Computed values

| formula | system | theory | remark | result |
|---|---|---|---|---|
| amorphous InGaZnO₄ generated with a cooling rate of 3 K/ps | Zn atom (bonded to 3 O and 1 H; to 4 O without the defect; 1.79 Å from the defect) at an O vacancy holding one H (charge +1; as H on metal; the missing O was bonded to 1 In, 1 Ga and 1 Zn; nearest metals Ga at 1.9 Å, Zn at 1.9 Å, In at 2.2 Å, Ga at 3.5 Å and Ga at 3.5 Å) | LAK on r²SCAN geometries | such values missed their lab check; a learned potential made the glass | C_Q (e²qQ/h) of ⁶⁷Zn 18.6 MHz |
| hydroxylated m-HfO₂(-111) surface with terminal OH, bridging OH and H₂O coverages of 2.3, 2.3 and 2.3 nm⁻² | surface O atom (bonded to 3 Hf, and to O of the adsorbate; 1.7 Å below the adsorbate-free surface's top heavy atom) beside adsorbed atomic O, θ = 0.76 nm⁻² | r²SCAN+rVV10 | - | shortest O-Hf bond distance 2.23 Å; max. O-Hf bond distance 2.28 Å; oxygen–oxygen bond length to the adsorbed species 1.48 Å |